Computed values

Task: estimate the DFT-PBEsol result for V$_{3}$Sb$_{2}$ (R-3m).
Answer: ΔH$_{f}$ -0.2 eV per atom